* a-InGaZnO4 (low density, 5.53 g/cc), Ga atom (bonded to 5 O; 2.97 Å from the defect) at an O vacancy holding one H (charge -1; as H on metal; the missing O was bonded to 3 In and 1 Ga; nearest metals Ga at 1.9 Å, In at 2.6 Å, In at 2.7 Å, In at 3.1 Å and Ga at 3.2 Å): HSE06 on r²SCAN geometries (remark: such values missed their lab check; a learned potential made the glass; metals trap two of the electrons, and in HSE06 such forms are almost never as stable as charge +1; includes a lasting rearrangement of the glass) quadrupole coupling C_Q of ⁷¹Ga 24.9 MHz
* Si (elemental silicon) [Fd-3m, no. 227], under a constant hydrostatic pressure of 4 GPa, in tension along [111], other stresses relaxed, stress and strain counted from the hydrostatic state: r²SCAN lowest phonon frequency (over a small supercell's wavevectors without the translations, negative if imaginary, at 17.5% tensile strain) 3.98 THz